Calculated properties

We ran DFT (LDA) on PdP2 [C2/c] and found that its atomic volume is 16.1 Å³/atom.

We ran GFN1-xTB (tight binding) on cubic PbSi5N8 [#216] and found that its C44 is 151.9 GPa.

When orthorhombic silver copper oxide AgCuO4 [#38] is calculated with DFT-PBEsol, the atomic volume is 10.4 Å³/atom.

We ran DFT-r2SCAN on hexagonal barium iridium manganese oxide Ba3Ir2MnO9 [#194] and found that its maximum local spin moment is 4.330 μB.